1. Sn3Si7 (space group I-4m2), +0.75% uniaxial strain along [001]: optB88-vdW N(E) within ~0.2 eV of EF 0.125 states/eV per atom
2. MnPtNi₆ (space group P4/mmm), -1% uniaxial deformation along [110]: DFT-PBEsol N(E) within ~0.2 eV of EF 1.579 states/eV per atom, electron spin polarization in an energy window around EF -30.17 %, max. atomic spin moment ms 3.084 μ_B, strain-induced change in total energy 1.017 meV/atom, uniaxial normal stress (compression negative) -2.930 GPa
3. Ru₂Co₃Ni₃ (space group P4mm): DFT-PBE N(E) within ~0.2 eV of EF 1.538 states/eV per atom, electron spin polarization in an energy window around EF -6.29 %, max. atomic spin moment ms 1.191 μ_B
4. Ru (space group Fm3̄m): DFT-PBEsol N(E) within ~0.2 eV of EF 1.050 states/eV per atom, Fermi velocity averaged over the Fermi surface 6.946 10⁵ m/s, polycrystalline shear modulus in the Voigt-Reuss-Hill approximation 200.7 GPa, Young's modulus (Voigt–Reuss–Hill average) 502.8 GPa, C11 516.4 GPa, C12 250.5 GPa; vs measured: Ru (P63/mmc): shear modulus 172.6 GPa; Ru (hcp, P63/mmc): Young's modulus 432 GPa
5. VNbS₄, sheet, ε_biax = +1% in plane: DFT (LDA) N(E) within ~0.2 eV of EF 0.902 states/eV per atom, max. atomic spin moment ms 0.000 μ_B, strain-induced change in total energy 2.500 meV/atom, average in-plane stress (tensile positive) 1.499 N/m
6. Sr₂N (space group R3̄m): DFT-PBE N(E) within ~0.2 eV of EF 0.332 states/eV per atom, Fermi velocity averaged over the Fermi surface 4.560 10⁵ m/s, direction-averaged ωp 2.489 eV, basal-plane Drude plasma energy ħω_p 2.954 eV, c-axis Drude plasma frequency 1.061 eV, directionally averaged resistivity–mean free path product 36.73 10⁻¹⁶ Ω m²
7. CrSe2 (space group P-3m1), +3% uniaxial strain along [11-20]: DFT-PBEsol N(E) within ~0.2 eV of EF 0.623 states/eV per atom, Fermi velocity averaged over the Fermi surface 3.592 10⁵ m/s, electron spin polarization in an energy window around EF 66.18 %, max. atomic spin moment ms 2.499 μ_B
8. PtCu (space group P6̄m2): DFT-r2SCAN N(E) within ~0.2 eV of EF 0.391 states/eV per atom, Fermi velocity averaged over the Fermi surface 8.090 10⁵ m/s
9. NbP (space group P6₃/mmc): DFT-PBE (remark: doubtful) N(E) within ~0.2 eV of EF 0.663 states/eV per atom
10. Ta₂PAsS₆ (space group Cm): DFT-PBE N(E) within ~0.2 eV of EF 0.498 states/eV per atom
11. RhCo (space group Cmmm): DFT (LDA) N(E) within ~0.2 eV of EF 1.998 states/eV per atom, Fermi velocity averaged over the Fermi surface 2.766 10⁵ m/s, electron spin polarization in an energy window around EF -45.99 %, max. atomic spin moment ms 1.622 μ_B
12. AgCu₂Pb (space group F4̄3m), in the AgCu₂Sn lattice: DFT (LDA) N(E) within ~0.2 eV of EF 0.192 states/eV per atom, Fermi velocity averaged over the Fermi surface 12.50 10⁵ m/s
13. C15 SrIr₂: DFT-r2SCAN N(E) within ~0.2 eV of EF 0.960 states/eV per atom
14. Ru₂Pt (space group C2/m): DFT-PBEsol N(E) within ~0.2 eV of EF 0.942 states/eV per atom
15. YRe₂SiC (space group Cmcm), +0.5% uniaxial deformation along [001]: DFT-PBEsol N(E) within ~0.2 eV of EF 0.450 states/eV per atom, strain-induced change in total energy 0.272 meV/atom, uniaxial normal stress (compression negative) 1.196 GPa
16. WTiP₂Cl₂ (space group P6̄m2), in the WCrP₂Cl₂ lattice: rev-vdW-DF2 N(E) within ~0.2 eV of EF 0.730 states/eV per atom